| crystal | symmetry | theory | mean interband ε2 from 800 to 2500 nm |
|---|---|---|---|
| Zr₄C₂AsS | P-6m2, No. 187 | DFT-r2SCAN | 22 |
| Sc2TaPt9 | P4/mmm | DFT-r2SCAN | 23 |
| Zr₆NiSi₂ | P-62m, No. 189 | DFT-r2SCAN | 38 |
| Zr2GaSb | P21/m | DFT-r2SCAN | 34 |
| V2CTe2 | P-3m1 | r2SCAN+rVV10 | 26 |
| Ba₃NiC₄ | C2/m, No. 12 | DFT-r2SCAN | 9.5 |
| SrCa₂Al₉ | R-3m, No. 166 | DFT-r2SCAN | 62 |
| NbNiRhZn | I-4m2, No. 119 | DFT-r2SCAN | 41 |
| Co₃Ga₃Ge | R-3m, No. 166 | DFT-r2SCAN | 18 |
| Zr₃Ni₂CuAl₃ | P-62m, No. 189 | DFT-r2SCAN | 37 |
| Ru₂TiAl | P4/mmm, No. 123 | DFT-r2SCAN | 14 |
| Y₃IrPt₂In₂Sn | Amm2, No. 38 | DFT-r2SCAN | 23 |